Within r2SCAN on HSE06 geometries, B replacing Si paired with F replacing C in 4H-silicon carbide (4H polytype, charge +1, spin 1/2, on the hexagonal site of Si and the quasi-cubic site of C, about C1 symmetry, nucleus: Si with 4 C at 1.89 to 1.92 Å, 3.11 Å from the atom with the most spin) (remark: this charge is never the stable one; the isotropic part lacks core polarization) is found to have an isotropic ²⁹Si hyperfine coupling a of -104 MHz and an axial ²⁹Si hyperfine coupling b (A∥ = a + 2b) of -0.90 MHz.
Within PBEsol on HSE06 geometries, S on a lattice site paired with Se on a lattice site in diamond cubic silicon [Fd-3m, #227] (charge +1, spin 1/2, about C3v symmetry, nucleus: Si with 4 Si at 2.35 to 2.37 Å, 3.79 Å from the atom with the most spin, mean of 6 alike) (remark: probably depends on the cell's size; sensitive to the k-mesh; the isotropic part lacks core polarization) is found to have an isotropic ²⁹Si hyperfine coupling a of -11.9 MHz and an axial ²⁹Si hyperfine coupling b (A∥ = a + 2b) of -0.50 MHz.